Computed values

r2SCAN on r2SCAN+rVV10 geometries gives a surface W atom (bonded to H and 10 W, and to 2 C of the adsorbate; 0.1 Å above the adsorbate-free surface's top heavy atom) beside reacted SiH2(NEt2)2 (split into C8H21N2Si (on W) and H (on W)) on W(110) (clean surface) (adsorbed at a surface density of 0.67 × 10¹⁴ per cm²) (remark: other products may be lower) a Bader atomic charge q(W) in the electronic ground state of 0.21 e and an atoms-in-molecules (AIM) charge on W with the core vacancy present and its charge counted of -0.36 e.
PBEsol on HSE06 geometries gives the Zr-Cl pair (Zr_Al–Cl_O) in alpha-alumina (No. 167) (charge 0, spin 1, about C1 symmetry, nucleus: Zr with 5 O at 2.11 to 2.31 Å and 1 Cl at 2.35 Å, part of the defect and with the most spin) (remark: not checked against measurements; the ground state is unsure) a ⁹¹Zr nuclear quadrupole coupling constant (NQCC) of 52.6 MHz.
transition-state theory with Eckart tunneling on ωB97M-V//ωB97X-D3(BJ) predicts that Ta(N(CH3)2)5 + H → Ta(CH3NCH2)(N(CH3)2)4 + H2 (gas-phase abstraction) (remark: not checked against measurements) has a log10(k∞/k_coll) at 100 °C of -3.5, a log10(k∞/k_coll) at 200 °C of -3.2, a log10(k∞/k_coll) at 300 °C of -3.0 and a log10(k∞/k_coll) at 400 °C of -2.8.
HSE06 on r2SCAN geometries predicts that Na_Zn at a perfect a-type screw dislocation in the basal plane in hexagonal zinc oxide (ZnO) (No. 186) (Burgers vector 1/3⟨11-20⟩, line along ⟨11-20⟩, core structure: shuffle set, in the middle of a six-membered ring, one defect per 12.9 Å of line) (remark: not checked against measurements) has a most stable charge state at the dislocation core with the Fermi level at mid-gap of -1 e and an equilibrium charge state q in the bulk for EF = E_VBM + Eg/2 of -1 e.
rev-vdW-DF2 predicts that the reaction NH3* → NH2* + H* on Mo(321) precovered with 7.2 Cl per nm² (1.11 nm² cell) has a breaking N-H bond distance at the TS of 1.37 Å, an abs(ν_imag) at the TS, rigid slab of 1333 cm⁻¹, a net atomic Bader charges summed over the adsorbate in the transition state of -0.26 e and a zero-point energy correction to the forward activation energy of -0.19 eV.
HSE06 ΔSCF on r2SCAN+rVV10 geometries predicts that a surface Ti atom (bonded to 6 O; 1.4 Å below the adsorbate-free surface's top heavy atom) beside intact adsorbed Si(nPr)(OMe)3 on TiO2(001) (anatase, hydroxylated, terminal OH at 4.7 nm⁻²) (adsorbed at a surface density of 0.78 × 10¹⁴ per cm²) (remark: its lab check passed, but had no case like this; the real surface's full reconstruction is left out; less sure for a transition metal in a compound) has a Ti 2p3/2 BE shift from the substrate signal of -0.25 eV.
DLPNO-CCSD(T)/CBS//B3LYP-D4 plus ωB97M-V/SMD solvation gives H2O2 + In(OH)2(NHInF2(H2O))(H2O) → InF2(OOH)(H2O) + In(OH)2(NH2)(H2O) in aqueous solution (1 molar in pure water, molecules treated as undissociated, explicit solvent omitted) (remark: checked against only a few measurements) a ΔG of reaction (25 °C) of 23.0 kJ mol⁻¹.
PBEsol ΔSCF on r2SCAN+rVV10 geometries gives a C atom (bonded to 3 H and Zn; one of 2 alike) of intact adsorbed ZnMe2 on bare, unpassivated (100) TiN (adsorbed at a surface density of 0.86 × 10¹⁴ per cm²) (remark: not checked against measurements; the hole is probably overscreened in this small cell) a ΔBE C 1s + φ (ref. C bonded to 3 H and Zn in gaseous ZnMe2, φ of the adsorbate-free surface) of -2.36 eV.
transition-state theory on rev-vdW-DF2 predicts that a single W adatom on monolayer h-BN under 1.5% of biaxial tension (remark: the same calculation in r2SCAN+rVV10 missed its lab check on barriers; the saddle is unconfirmed; assumes that the spin changes freely along the path; functionals disagree on its spin; the prefactor is assumed, and may be tenfold off; only a scale, as the barrier is under 3 kT) has a single-path hopping rate in the most favorable direction at 25 °C of 4.6e+11 s⁻¹, a single-path hopping rate in the most favorable direction at 100 °C of 9.7e+11 s⁻¹, a single-path hopping rate in the most favorable direction at 250 °C of 2.5e+12 s⁻¹ and a single-path hopping rate in the most favorable direction at 400 °C of 4.4e+12 s⁻¹.
r2SCAN + one-dimensional multiphonon theory with HSE06 coupling predicts that the Y vacancy (V_Y) in cubic yttrium oxide (Y site with 6 O ligands, mean bond length 2.28 Å, net spin moment 2 μB when the charge is +1 and 1 μB when it is 0) (remark: the host also self-traps holes; from an extrapolated curve; such values missed their lab check badly, and real capture can be far faster) has a direct multiphonon-emission cross section for valence-band hole capture at 300 K, q = 0 of 8.1e-16 cm².
PW6B95-D3(BJ)//ωB97X-D3(BJ) gives the entrance-channel complex of the gas-phase MoF5 + SiH2Cl2 → Mo(SiHCl2)F4 + HF silylation (total electron spin 1/2) (remark: not checked against measurements) a H_rel (298 K, separated reactants as zero) of -31.6 kJ mol⁻¹.
harmonic transition-state theory on RPBE//rev-vdW-DF2 predicts that Me-amd* → CH3NC(CH3)NCH2* + H* on the (0001) facet of cobalt (Me-amd: N,N'-dimethylacetamidinate) has a log₁₀ of the forward rate constant kf (s⁻¹) at 200 °C of 6.4, a log₁₀ of the forward rate constant kf (s⁻¹) at 300 °C of 7.5, a log₁₀ of the forward rate constant kf (s⁻¹) at 400 °C of 8.4 and a log10 of the reverse rate constant in s⁻¹ at 300 °C, per site at unit coverages of 7.0.